Computed values

crystal & case & functional & remark & result \\
\hline
Ru(0001) slab with an ordered (2×2) overlayer of O adatoms in threefold hcp positions (¼ monolayer) & Cl atom (bonded to In) of intact adsorbed InCl3, adsorption density 0.99 nm⁻² & RPBE ΔSCF on r2SCAN+rVV10 geometries & not checked against measurements; partly dissociated, with a bond stretched by over 18%; at best metastable, as a reacted form is lower & Cl 2p3/2 binding energy plus the adsorbate-free surface's work function minus the 2p3/2 binding energy of Cl bonded to In in gaseous InCl3 -2.89 eV \\
OH-terminated amorphous SiO2 (4.1 OH nm⁻²) & Cl atom (bonded to Ta; Cl-Ta 2.26 Å) of intact adsorbed TaCl5, adsorption density 0.69 nm⁻² & r2SCAN ΔSCF on r2SCAN+rVV10 geometries & not checked against measurements; one small patch, and a learned potential made the glass; the surface is metastable, as it has a lower form & Cl 2p3/2 binding energy shift vs. Ta-bonded Cl in gaseous TaCl5 (Cl–Ta bond length 2.27 Å) -1.20 eV; initial-state part of the Cl 2p3/2 shift (relative to Cl bonded to Ta in gaseous TaCl5, 2.27 Å from its heavy neighbour) -0.55 eV; final-state (screening) part of the Cl 2p3/2 shift (relative to Cl bonded to Ta in gaseous TaCl5, 2.27 Å from its heavy neighbour) -0.65 eV \\
clean Ir(111) & Cl atom (in BCl2; bonded to B, and to Ir of the surface) of reacted BCl3 (split into BCl2 (on Ir) and Cl (on Ir)), adsorption density 0.98 nm⁻² & PBEsol ΔSCF on r2SCAN+rVV10 geometries & not checked against measurements; other products may be lower & Cl 2p3/2 binding energy plus the adsorbate-free surface's work function minus the 2p3/2 binding energy of Cl bonded to B in gaseous BCl3 -2.02 eV \\
bare Si(100), with buckled dimers (p(2×2)) & Cl atom (bonded to Si of the surface) of reacted SiCl2 (split into ClSi (on Si) and Cl (on Si)), coverage 0.85 per nm² & r2SCAN ΔSCF on r2SCAN+rVV10 geometries & not checked against measurements; other products may be lower & Cl 2p3/2 core-level shift with respect to Si-bound Cl in gaseous SiCl2 -2.11 eV; ΔBE_initial(Cl 2p3/2) vs. Cl bonded to Si in SiCl2(g) -0.17 eV; core-hole screening part of the Cl 2p3/2 CLS relative to Cl bonded to Si in an isolated SiCl2 molecule -1.94 eV \\